Be2GaO5B (Imma) | r2SCAN | net magnetic moment μ: 0.00 μ_B/atom
SnGa4O8 (C2/m) | HSE06 | net magnetic moment μ: 0.00 μ_B/atom
MgZrTe2IBr (P3m1) | r2SCAN+rVV10 | net magnetic moment μ: 0.00 μ_B/atom
lithium orthoniobate (Li3NbO4) (I-43m) | r2SCAN+rVV10 | net magnetic moment μ: 0.00 μ_B/atom
Cu3SiTe3 (P-31m) | r2SCAN | net magnetic moment μ: 0.00 μ_B/atom
AlAgP2S6 (Pbca) | HSE06+D3 | net magnetic moment μ: 0.00 μ_B/atom
HgTl2S4 (I-42m) | r2SCAN | net magnetic moment μ: 0.00 μ_B/atom
praseodymium orthovanadate (PrVO4) (I4_1/a) | r2SCAN+U (remark: 4f moments left out) | net magnetic moment μ: 0.00 μ_B/atom
GaSiPN4 (R-3) | r2SCAN | net magnetic moment μ: 0.00 μ_B/atom
Ba2BiMgO6 (Fm-3m) | r2SCAN+rVV10 | net magnetic moment μ: 0.10 μ_B/atom
Th3CaP4 (Pm-3m) | r2SCAN | net magnetic moment μ: 0.00 μ_B/atom
MnNbB4 (Immm) | r2SCAN (remark: the magnetic order is undecided) | net magnetic moment μ: 0.57 μ_B/atom